compound	theory	shortest bond from adsorbate C to surface Ni [Å]	shortest bond from adsorbate O to surface Ni [Å]	shortest bond from adsorbate Si to surface Ni [Å]	longest C-C bond length within the adsorbate [Å]	longest C-O bond length within the adsorbate [Å]	O-Si bond length within the adsorbate [Å]
Si(CH3)2(OC(CH3)(CHC(CH3)(O))) on a (111)-oriented nickel surface	rev-vdW-DF2	2.00	1.98	2.25	1.51	1.37	1.73